Calculated properties

According to r2SCAN+D3(BJ), monoclinic ordered SnS0.5Se1.5 in Pc has a formation energy of -0.47 eV/atom. According to PBE+D3(BJ), Sn incorporated on the Al sublattice in hexagonal AlBNP in P-6m2 (11.1% Sn) has a lattice constant a of 3.179 Å, a lattice constant c of 6.396 Å, a mean distance from the doped site to its 3 nearest neighbours of 2.007 Å and a change in volume per atom of -0.331 %. At the PET-MAD-S 1.6 (machine-learned potential) level, W3MoGe3Si5 in Cm shows a bulk modulus of 189 GPa. At the LDA level, Si incorporated on the B sublattice in a sheet of BN (11.1% Si) shows a calculated gap between filled and empty levels of 1.324 eV.